[PBEsol] LaYRuPd [F-43m], (110) surface, 7.4 Å film: DOS near EF (about ±0.2 eV) = 0.636 states/eV per atom
[r²SCAN+D3(BJ)-ATM+SOC] VPt8 [I4/mmm]: DOS near EF (about ±0.2 eV) = 1.005 states/eV per atom